HSE06 on r2SCAN geometries run on a-InGaZnO4 (low density, 5.24 g/cc), O atom (neighbours Zn at 1.90 Å (which has 4 O), In at 2.03 Å (5 O), In at 2.12 Å (3 O); 3.9 Å from the defect) at an O vacancy holding one H (charge 0; as H on metal; the missing O was bonded to 2 Ga and 1 Zn; nearest metals Ga at 1.8 Å, Ga at 1.8 Å, In at 3.0 Å, Zn at 3.1 Å and Zn at 4.0 Å) (remark: a learned potential made the glass; this form is never the stable one in HSE06) finished: integrated s spin density within the atom's PAW sphere = 0.007 electrons, p-electron spin moment of the atom within its PAW sphere = 0.055 electrons